Calculated properties

Formula	Symmetry	Case	Functional	Remark	Result
Co4ZrHfSi2	P4/mmm	-	r²SCAN	-	magnetic moment 0.5 μ_B/atom
Nb5N4	P31m	-	r²SCAN	-	ρ_calc 8.17 g/cc; formation energy ΔEcp relative to the most competing phases 45 meV/atom; cohesion energy 6.90 eV atom⁻¹; density of states at the Fermi energy 0.19 per eV per atom
BeMn2As2	P4_2/nmc	-	r²SCAN	-	magnetic moment 0.0 μ_B/atom
Ba8Mn8O21	C2	(201) surface	r²SCAN	-	E_surf 1.1 J m⁻²
VTi2CN2	Immm	-	PBEsol	-	average volume per atom 9 Å3/atom
NbYF6	Imm2	-	r²SCAN	-	magnetic moment 0.0 μ_B/atom
Sr2ZnAsN	P21/m	-	HSE06	-	computed bandgap 1.5 eV
Al4Ga7As11	P3m1	-	r²SCAN	-	ΔHf -0.5 eV atom⁻¹
MoNiN2	R3m	-	r²SCAN	-	average volume per atom 9 Å3/atom
Pd2Se	Pnma	-	r²SCAN	-	ΔHf -0.2 eV atom⁻¹
NbAgSiS4	Amm2	-	r2SCAN+rVV10	-	ΔHf -0.8 eV atom⁻¹
V3Mg2O8	P6_3mc	-	r2SCAN+U	the magnetic order is undecided	magnetic moment 0.2 μ_B/atom